Simulation summary

| Formula | System | Method | Remark | ΔE$_{B}$(O 1s) with respect to the pristine-film O average [eV] |
|---|---|---|---|---|
| glassy InGaZnO$_{4}$ | O atom (of a hydroxyl; neighbours Ga at 1.91 Å (which has 5 O), In at 2.27 Å (6 O), In at 2.57 Å (6 O); H at 0.982 Å; 0.98 Å from the defect) at interstitial H (charge +1; as a hydroxyl; nearest metals Ga at 2.4 Å, In at 2.5 Å, In at 2.7 Å, In at 2.9 Å and In at 3.0 Å) | r²SCAN ΔSCF | a learned potential made the glass; without the cell's charged background, about 0.2 eV higher per unit of positive charge | 1.69 |